Calculated properties

Sn4Pb4ZnMgTe10 in No. 6 was studied in r2SCAN (remark: doubtful: it includes the strain energy of another functional's geometry), where its energy of mixing from MgPb2Sn2Te5 and ZnPb2Sn2Te5 in the R3m structure equals 24.03 meV/atom.